## O vacancy with added 2 H near the interface of SiO2 on Si(001) (model 2), 5.2 angstroms inside the SiO2 (amorphous) from interface 1
HSE results
remark: one site in one model; shallow levels aren't counted
stable charge state throughout the Si band gap: 0.00 e